Th6Mn23-type Zr6Fe23 (Fm-3m); r2SCAN + SOC; spin magnetization: 1.46 T
AgNi4Sc (F-43m); r2SCAN + SOC; spin magnetization: 0.20 T
bixbyite-type Cr2O3; r2SCAN + SOC; spin magnetization: 1.39 T
Al8Ir4V3 (Pm-3m); r2SCAN + SOC; spin magnetization: 0.40 T
Fe9ZrHf2 (R-3m); r2SCAN + SOC; spin magnetization: 1.25 T
ZnNiFe (I4mm); r2SCAN + SOC; spin magnetization: 1.00 T
CrTi3B4 (Pmmm); r2SCAN + SOC; spin magnetization: 0.18 T
AlCo2Y2 (Immm); r2SCAN + SOC; spin magnetization: 0.28 T
Ag6LaF12 (R-3); r2SCAN + SOC; spin magnetization: 0.12 T
GdAgRb2Cl6 (Fm-3m); r2SCAN + SOC; spin magnetization: 0.27 T
LiCu3MnSe4 (P-43m); r2SCAN + SOC; spin magnetization: 0.19 T
RhFeTi2 (P4/mmm); r2SCAN + SOC; spin magnetization: 0.14 T
CuNi2Fe (Pmmm); r2SCAN + SOC; spin magnetization: 1.11 T
InNiCoMn (F-43m); r2SCAN + SOC; spin magnetization: 1.12 T
HfZrCo2 (Fm-3m); r2SCAN + SOC; spin magnetization: 0.34 T
Al3Ni12Fe (P4/mmm); r2SCAN + SOC; spin magnetization: 0.53 T